Simulation summary

Crystal & Case & Theory & Remark & Thermochemical threshold at 0 K [eV] \\
\hline
ionizing electron collision that splits a free SrH molecule to give H + Sr⁺ + 2e & - & CCSD(T)//ωB97X-D3(BJ) & not checked against measurements & 7.31 \\
polar dissociation of an isolated InH(NH₃) molecule to In(NH₃)⁺ and H⁻ by electron impact & - & PBE0-D3(BJ)//ωB97X-D3(BJ) & not checked against measurements & 6.83 \\
gas-phase electron-impact dissociative ionization GeF(NH₂)₃ + e⁻ → NH₂⁺ + GeF(NH₂)₂ + 2e⁻ & - & PBE0-D3(BJ)//ωB97X-D3(BJ) & not checked against measurements & 14.75 \\
gas-phase ion-pair formation e⁻ + SiMe2(iPr) → SiMe2⁻ + iPr⁺ + e⁻ & - & PBE0-D3(BJ)//ωB97X-D3(BJ) & not checked against measurements & 9.27 \\
the gas-phase dissociative electron attachment e⁻ + SiH2Me → SiH2⁻ + CH3 & - & ωB97M-V//ωB97X-D3(BJ) & not checked against measurements & 1.69 \\
gas-phase dissociative electron attachment e⁻ + ZnCl(NMe2) → ZnCl + NMe2⁻ & - & ωB97M-V//ωB97X-D3(BJ) & not checked against measurements & 2.35 \\
electron-induced dipolar dissociation of gaseous Ta(OH)₃ into Ta(OH)₂⁺ and OH⁻ & - & ωB97M-V//ωB97X-D3(BJ) & not checked against measurements; a ground state's spin is unsure & 10.61 \\
polar dissociation of an isolated BH(OH)₂ molecule to B(OH)₂⁺ and H⁻ by electron impact & - & B2GP-PLYP-D3(BJ)//ωB97X-D3(BJ) & not checked against measurements & 10.68 \\
dissociative attachment process e + RhOI₂ → O + RhI₂⁻ in the gas phase & - & CCSD(T)//ωB97X-D3(BJ) & not checked against measurements; some of this molecule's thresholds have a large triples correction & 0.33 \\
gas-phase dissociative electron attachment e⁻ + Ir(EtCp)(CO) → Ir(CO) + EtCp⁻ & - & B2GP-PLYP-D3(BJ)//ωB97X-D3(BJ) & not checked against measurements; a ground state's spin is unsure & 1.59 \\
gas-phase electron-impact dissociative ionization NiPr + e⁻ → CH₃⁺ + CH₃CHN + 2e⁻ & parent molecule: isopropylnitrene & B2GP-PLYP-D3(BJ)//ωB97X-D3(BJ) & not checked against measurements & 10.58 \\
gas-phase electron-impact dissociative ionization Hf(SH)₃ + e⁻ → SH⁺ + Hf(SH)₂ + 2e⁻ & - & PBE0-D3(BJ)//ωB97X-D3(BJ) & not checked against measurements & 14.35 \\
the gas-phase ion-pair formation e⁻ + SiClBr → SiBr⁺ + Cl⁻ + e⁻ & - & ωB97M-V//ωB97X-D3(BJ) & not checked against measurements & 8.00 \\
gas-phase dissociative electron attachment e⁻ + Hf(CH2Ph)Cl3 → Hf(CH2Ph)Cl2⁻ (rearranged) + Cl & - & ωB97M-V//ωB97X-D3(BJ) & not checked against measurements & 3.36 \\
polar dissociation of an isolated C₂HF₅ molecule to CHF₂CF₂⁺ and F⁻ by electron impact & parent molecule: pentafluoroethane & r2SCAN-D4//ωB97X-D3(BJ) & not checked against measurements & 10.92 \\
gas-phase dissociative electron attachment e⁻ + TaMe → Ta + CH3⁻ & - & CCSD(T)//ωB97X-D3(BJ) & not checked against measurements; an atom's spin-orbit lowering may be too small & 2.39 \\
electron-induced loss of a singly charged fluorine cation from gas-phase ReOF₅ leaving neutral ReOF₄ and 2 free electrons & - & B2GP-PLYP-D3(BJ)//ωB97X-D3(BJ) & not checked against measurements & 20.27 \\
gas-phase dissociative ionization e⁻ + WCl5(SMe) → WCl5⁺ + SMe + 2 e⁻ & - & r2SCAN-D4//ωB97X-D3(BJ) & not checked against measurements & 9.95 \\
polar dissociation of an isolated MoHCl₂ molecule to MoCl₂⁺ and H⁻ by electron impact & - & PBE0-D3(BJ)//ωB97X-D3(BJ) & not checked against measurements & 10.43 \\
gas-phase dissociative ionization e⁻ + SbH2(SiMe3) → SbH(SiMe3) + H⁺ + 2 e⁻ & - & B2GP-PLYP-D3(BJ)//ωB97X-D3(BJ) & not checked against measurements & 16.27 \\
the gas-phase ion-pair formation e⁻ + SiHMe → SiH⁺ + CH3⁻ + e⁻ & - & r2SCAN-D4//ωB97X-D3(BJ) & not checked against measurements & 11.24 \\
dissociative electron capture by CH₃CCl₃ in the gas phase giving CCl₃ + CH₃⁻ & parent molecule: 1,1,1-trichloroethane & PBE0-D3(BJ)//ωB97X-D3(BJ) & not checked against measurements & 3.55 \\
gas-phase dissociative ionization e⁻ + BMe2(CH2tBu) → BMe2⁺ + CH2tBu + 2 e⁻ & - & B2GP-PLYP-D3(BJ)//ωB97X-D3(BJ) & not checked against measurements & 10.15 \\
gas-phase dissociative ionization e⁻ + 1-C4F8 → CF3CFCFCF2⁺ + F + 2 e⁻ & parent molecule: octafluoro-1-butene & r2SCAN-D4//ωB97X-D3(BJ) & - & 12.67 \\
the gas-phase dissociative ionization e⁻ + Rh(hfac) → Rh⁺ + hfac + 2 e⁻ & hfac: hexafluoroacetylacetonato & PBE0-D3(BJ)//ωB97X-D3(BJ) & not checked against measurements; a ground state's spin is unsure; an atom's spin-orbit lowering may be too small & 11.17 \\
dissociative attachment process e + SnClI₂ → Cl + SnI₂⁻ in the gas phase & - & PBE0-D3(BJ)//ωB97X-D3(BJ) & not checked against measurements & 0.26 \\
gas-phase electron-impact dissociative ionization e + IrO₂F₂ → IrOF₂⁺ + O + 2e & - & B2GP-PLYP-D3(BJ)//ωB97X-D3(BJ) & not checked against measurements; spin-contaminated & 13.40 \\
the gas-phase ion-pair formation e⁻ + RhCp(OH2) → Rh(OH2)⁺ + Cp⁻ + e⁻ & - & PBE0-D3(BJ)//ωB97X-D3(BJ) & not checked against measurements; a structure keeps a stray imaginary mode & 7.89 \\
gas-phase dissociative ionization e⁻ + GePhCl3 → GeCl3 + Ph⁺ + 2 e⁻ & - & PBE0-D3(BJ)//ωB97X-D3(BJ) & not checked against measurements & 11.86 \\
gas-phase dissociative electron attachment e⁻ + Si(iPr)F3 → Si(iPr)F2 + F⁻ & - & r2SCAN-D4//ωB97X-D3(BJ) & not checked against measurements & 3.57 \\
the gas-phase dissociative ionization e⁻ + FeI2(CO) → FeI2⁺ + CO + 2 e⁻ & - & PBE0-D3(BJ)//ωB97X-D3(BJ) & not checked against measurements; a ground state's spin is unsure & 9.78 \\
dissociative electron capture by Zn(SiH₃)₂ in the gas phase giving Zn(SiH₃) + SiH₃⁻ & - & ωB97M-V//ωB97X-D3(BJ) & not checked against measurements & 1.44 \\